{"formula": "Co1 Ni4 Pt1", "sg": "P2/m", "xc": "HSE06", "remark": "doubtful: it relaxed to a cell whose proportions differ from the given one's by over 8%", "near-Fermi-level density of states (DOS, window half-width ≈ 0.4 eV) [states/eV per atom]": 0.343, "spin polarization P close to the Fermi level [%]": -40.93, "highest spin moment of any atom [Bohr magnetons]": 2.356}
{"formula": "SnPbTi2O6", "sg": "P4mm", "xc": "HSE06", "volume [Å3/atom]": 14}
{"formula": "Ge3 N8 Zr3", "sg": "R-3m", "xc": "r2SCANh", "calculated electronic band gap [eV]": 2.2}
{"formula": "Br1 Cs1 F2", "sg": "C2/m", "xc": "PBEsol+D3", "ω_max(Γ) of the simulation cell [cm-1]": 457.6}